r²SCAN run on Rb2BaPb2UO9 in P-3c1, (20-21) surface (remark: perhaps lowered by a distortion) finished: surface energy per unit area = 0.86 J m-2
r²SCAN run on ordered PtHg0.2Zn0.8 in Cmcm finished: magnetic moment = 0.00 μB per atom